formula; case; method; result
gaseous Sb(SH)3⁺; doublet, cation of: tris(sulfanyl)antimony; ωB97X-D3(BJ); "Hirshfeld charge of the antimony atom 0.53 e; least positive Hirshfeld charge on one sulfanyl ligand 0.06 e; most positive Hirshfeld charge on one sulfanyl ligand 0.21 e; Hirshfeld Nα − Nβ for the Sb atom 0.00; lowest Hirshfeld spin population on one sulfanyl ligand -0.01; highest Hirshfeld spin population on one sulfanyl ligand 0.52"
gaseous SbCl2(OMe); name: dichloro(methoxo)antimony; ωB97X-D3(BJ); "Hirshfeld charge of the antimony atom 0.56 e; Hirshfeld partial charge on each chlorine atom -0.18 e; Hirshfeld charge of the OMe group -0.19 e"
gaseous Sb(OH)2⁻; singlet, anion of: dihydroxoantimony; ωB97X-D3(BJ); "Hirshfeld charge of the antimony atom -0.33 e; Hirshfeld (stockholder) charge on each hydroxo group -0.33 e"
gaseous SbMe2(SMe)⁻; doublet, anion of: (methanethiolato)dimethylantimony; ωB97X-D3(BJ); "Hirshfeld charge of the antimony atom -0.03 e; Hirshfeld charge on each CH3 ligand -0.21 e; Hirshfeld charge on the methanethiolato ligand -0.56 e; Hirshfeld Nα − Nβ for the Sb atom 0.64; Hirshfeld ρs per Me ligand 0.05; Hirshfeld spin population on the methanethiolato ligand 0.27"
gaseous SbMe2(SMe); name: (methanethiolato)dimethylantimony; ωB97X-D3(BJ); "Hirshfeld charge of the antimony atom 0.28 e; Hirshfeld charge on each CH3 ligand -0.07 e; Hirshfeld charge on the methanethiolato ligand -0.13 e"
gaseous SbCl2I⁺; doublet, cation of: dichloroiodoantimony; ωB97X-D3(BJ); "Hirshfeld charge of the antimony atom 0.66 e; minimum Hirshfeld charge on a single Cl atom -0.04 e; maximum Hirshfeld atomic charge q_max(Cl) 0.00 e; Hirshfeld charge of the iodine atom 0.38 e; Hirshfeld Nα − Nβ for the Sb atom 0.00; lowest integrated spin density on a single Cl atom (Hirshfeld partitioning) 0.00"
gaseous SbS⁺; singlet, cation of: antimony monosulfide; ωB97X-D3(BJ); "Hirshfeld charge of the antimony atom 0.89 e; Hirshfeld charge of the sulfur atom 0.11 e"
gaseous SbH2(iPr); name: dihydrido(isopropyl)antimony; ωB97X-D3(BJ); "Hirshfeld charge of the antimony atom 0.18 e; Hirshfeld charge on each terminal H atom bonded to the central Sb -0.06 e; Hirshfeld partial charge of the i-Pr group -0.06 e"